Calculated properties

formula; symmetry; case; functional; remark; result
SrSn₂Ge₂; -; (112̄0) thin film, roughly 10 angstroms thick, using the ordered phase's crystallographic axes, outermost tin atoms replaced by indium; SOGGA; -; electron work function 3.57 eV
AuCu; Pm3̄m, cubic; point defect Zr_Au, 1 of 16 replaced; r2SCAN; -; mean density of states in a window of roughly ±0.4 eV centred on EF 0.291 states/eV per atom
MgMn₂F₆; R3̄, rhombohedral; (0001) facet, 10.1 Å slab; r2SCAN+rVV10; -; theoretical energy band gap 3.30 eV
Mg3MnO4; I4/mmm; (100) surface, 10.6 Å film; HSE06; not the ground state; electron affinity (EA) 1.50 eV
hcp silver; -; -; AM05; -; mean density of states in a window of roughly ±0.4 eV centred on EF 0.288 states/eV per atom
EuPt4In; F-43m; -; TASK; -; "mean density of states in a window of roughly ±0.4 eV centred on EF 1.379 states/eV per atom; spin polarization near the Fermi level 77.43 %; maximum atom-resolved spin moment 6.428 Bohr magnetons"
mullite-type Bi₂Al₄O₉; -; point defect Hg_Al (6-fold site), 1 of 8 replaced; r2SCAN; doubtful; "M_tot per cell 0.500 Bohr magnetons; maximum atom-resolved spin moment 0.130 Bohr magnetons"
Sc2GeTe; P63/mmc; (11-20) surface, 4.0 Å film; MS-PBEl; doubtful: it includes the strain energy of another functional's geometry; specific surface energy 0.87 J/m^2
BaAgZn₂; R3̄m, rhombohedral; point defect Bᵢ×, periodic cell with 32 atoms; r2SCAN; -; maximum displacement of a host atom from its unrelaxed position 1.102 angstrom
YbPdZn; -; (001) thin film, about 8 Å thick, with cerium in place of the outermost ytterbium; TM; 4f moments left out; magnetic moment 0.20 μB/atom
lutetium tantalate; P2/c, monoclinic; point defect Rh_Lu, 1 of 4 replaced; r2SCAN-L; doubtful: it includes the strain energy of another functional's geometry; energy of substitution 8.18 eV
silver antimony sulfide; P2/c, monoclinic; (001) facet, 16.2 Å slab; mTASK; -; ionization potential 4.76 eV
HfZrCSb; P6₃mc, hexagonal; point defect Sb_Hf×, vs. pure elements, 32 atoms/cell; r2SCAN; -; formation enthalpy 5.13 eV
ordered W₀.₅Mo₀.₅Pd₂; P4/mmm, tetragonal; -; r2SCAN; -; mean density of states in a window of roughly ±0.4 eV centred on EF 0.720 states/eV per atom
LaScVAsO₈; I4̄m2, tetragonal; -; PBEsol+U; -; energy relative to the composition-weighted average of Sc₂VAsO₈ and La₂VAsO₈ in their I4̄m2 forms 48.24 meV/atom
YPtPdIn; P-3m1; neutral Y-on-In antisite (next to 6 Pd), 32-atom cell, from the pure elements; SevenNet-l3i5 (machine-learned potential); -; formation enthalpy -0.16 eV
HfZrO; P2/m; -; SCAN+rVV10; -; theoretical energy band gap 0.00 eV
Ge₂Si₅C; Cm, monoclinic; (010) facet, 9.2 Å slab; r2SCAN; -; "mean NN distance 2.121 angstrom; slab thickness d between the centres of the outermost atoms 8.592 angstrom; closest atom–atom distance 1.779 angstrom"
SrLaCoH₆; F4̄3m, cubic; (110) facet, 7.7 Å slab; r2SCAN; doubtful: it includes the strain energy of another functional's geometry; specific surface energy 0.85 J/m^2
Pd₄Au₃Sn; I4/mmm, tetragonal; (100) facet, 10.4 Å slab; PBEsol; -; theoretical energy band gap 0.00 eV
MgZrIrAl; F-43m; (110) surface, 9.0 Å film; PET-MAD-S 1.6 (machine-learned potential); -; specific surface energy 1.22 J/m^2
Pd₃AuTe₈; C2/m, monoclinic; point defect Cu_Au, 1 of 4 replaced; HSE06; -; mean density of states in a window of roughly ±0.4 eV centred on EF 0.396 states/eV per atom
CrPtNi3; C2/m; -; r2SCAN+rVV10; -; mean density of states in a window of roughly ±0.2 eV centred on EF 1.416 states/eV per atom
CoPt₂Ni₃; P3m1, trigonal; (112̄0) facet, 7.9 Å slab; PBEsol; -; "mean density of states in a window of roughly ±0.2 eV centred on EF 1.486 states/eV per atom; spin polarization near the Fermi level -69.47 %; maximum atom-resolved spin moment 2.011 Bohr magnetons"